According to rev-vdW-DF2//r2SCAN+rVV10, the reaction [C4H9S]* + Mo(PhEt)2 → [C4H9S]Mo(PhEt)* + PhEt (Mo(PhEt)2 = bis(ethylbenzene)molybdenum) at a full inhibitor layer of butanethiol (bound by BuSH → C4H9S* + ½ H2; 6.1 per nm²) on bare W(110) (1.48 nm² cell) (remark: not checked against measurements; a structure isn't fully relaxed; from a constrained structure, not a true saddle; its electronic state is in doubt) has a transition-state energy (relative to the separated reactants) of 9.59 eV. According to HSE06-D3(BJ)//r2SCAN+rVV10, the reaction O-H* + ZrCl4 → O-ZrCl3* + HCl at a full inhibitor layer of butanethiol (bound by BuSH + OH* → C4H9S* + H2O; 3.3 per nm²), less one molecule per cell, on amorphous HfO2 with 6.7×10¹⁴ OH/cm² (cell footprint 1.19 nm²) (remark: not checked against measurements; an unconfirmed saddle; one patch of a glass that a learned potential made) has a transition-state energy (relative to the separated reactants) of -0.86 eV, an activation barrier (from the adsorbed state) of 1.07 eV and a shift of the transition-state energy by the inhibitor (inhibited less uninhibited surface, each at its best site) of 1.00 eV. At the optB88-vdW//r2SCAN+rVV10 level, the reaction Ru(cymene)(chd) → Ru(cymene)* + chd* (Ru(cymene)(chd) = (1,3-cyclohexadiene)(p-cymene)ruthenium) at a full inhibitor layer of acetic acid (bound by AcOH → C2H3O2* + ½ H2; 5.6 per nm²), less one molecule per cell, on clean TiN(100) (cell footprint 1.78 nm²) (remark: not checked against measurements; from a constrained structure, not a true saddle) shows a transition-state energy (relative to the separated reactants) of 4.00 eV and an activation barrier (from the adsorbed state) of 5.27 eV. At the optB88-vdW//r2SCAN+rVV10 level, the reaction Mo(PhEt)2 → Mo(PhEt)* + PhEt (Mo(PhEt)2 = bis(ethylbenzene)molybdenum) on amorphous SiO2 surface with 4.1 F atoms per nm² (cell footprint 1.45 nm²) (remark: r2SCAN+rVV10 missed its lab check on barriers; a lower path may exist; a structure isn't fully relaxed; one patch of a glass that a learned potential made; the products lie above the transition state; the slab has a lower form) shows a transition-state energy (relative to the separated reactants) of 1.07 eV. At the rev-vdW-DF2//r2SCAN+rVV10 level, the reaction Ru(tmm)(CO)3 → Ru(CO)3* + tmm* (Ru(tmm)(CO)3 = tricarbonyl(trimethylenemethane)ruthenium) at a full inhibitor layer of octylphosphonic acid (bound by OctPO3H2 → PC8H18O3* + ½ H2; 5.4 per nm²), less one molecule per cell, on bare Cu(111) (1.48 nm² cell) (remark: not checked against measurements; a surface atom is drawn up, over an unknown barrier; from a constrained structure, not a true saddle; its electronic state is in doubt; the inhibitors move aside, over an unknown barrier; the reference layer relaxed to a lower form) shows a transition-state energy (relative to the separated reactants) of 3.30 eV, an activation barrier (from the adsorbed state) of 3.63 eV and a shift of the transition-state energy by the inhibitor (inhibited less uninhibited surface, each at its best site) of 3.30 eV. At the optB88-vdW//r2SCAN+rVV10 level, the reaction MoO2Cl2 → MoO2Cl* + Cl* at a full inhibitor layer of (dimethylamino)trimethylsilane (bound by SiMe3(NMe2) → SiC5H14N* + ½ H2; 2.2 per nm²) on clean Ru(10-10) (cell footprint 0.92 nm²) (remark: not checked against measurements; its electronic state is in doubt; r2SCAN+rVV10's magnetism here may be an artefact) shows a transition-state energy (relative to the separated reactants) of -3.31 eV, an activation barrier (from the adsorbed state) of 0.15 eV and a reaction energy (from the separated reactants to the adsorbed products) of -3.55 eV.